{"compound": "CaZrSO6", "space_group": "P312", "method": "PET-OMat-S (machine-learned potential)", "second-order elastic constant C44 [GPa]": 36.36, "Hill-averaged Poisson ratio": 0.302, "polycrystalline longitudinal sound velocity [km s⁻¹]": 6.673, "speed of sound (shear waves, polycrystal) [km s⁻¹]": 3.555, "Debye temperature ΘD from the average sound velocity [K]": 510.6}
{"compound": "CuPdAu2In", "space_group": "P3m1", "method": "PET-OMat-S (machine-learned potential)", "second-order elastic constant C44 [GPa]": 24.15, "highest phonon frequency at q = 0 for the cell used in the calculation [cm-1]": 198.9, "Hill-averaged Poisson ratio": 0.401, "polycrystalline longitudinal sound velocity [km s⁻¹]": 3.386, "speed of sound (shear waves, polycrystal) [km s⁻¹]": 1.377, "Debye temperature ΘD from the average sound velocity [K]": 175.2}
{"compound": "Nb4CrCuB4", "space_group": "P4/m", "method": "PET-OMat-S (machine-learned potential)", "second-order elastic constant C44 [GPa]": 202.2, "Hill-averaged Poisson ratio": 0.232, "polycrystalline longitudinal sound velocity [km s⁻¹]": 7.744, "speed of sound (shear waves, polycrystal) [km s⁻¹]": 4.575, "Debye temperature ΘD from the average sound velocity [K]": 666.2}
{"compound": "BAl4P4As", "space_group": "R3m", "method": "PET-OMat-S (machine-learned potential)", "second-order elastic constant C44 [GPa]": 41.90, "Hill-averaged Poisson ratio": 0.269, "hardness (Vickers, empirical estimate) [GPa]": 6.986, "polycrystalline longitudinal sound velocity [km s⁻¹]": 7.373, "speed of sound (shear waves, polycrystal) [km s⁻¹]": 4.143, "Debye temperature ΘD from the average sound velocity [K]": 509.4}